{"compound": "TiCoAs", "space_group": "#62", "method": "DFT (r2SCAN)", "ε′(633 nm)": 3.7, "imaginary part of the dielectric function at 633 nm": 22}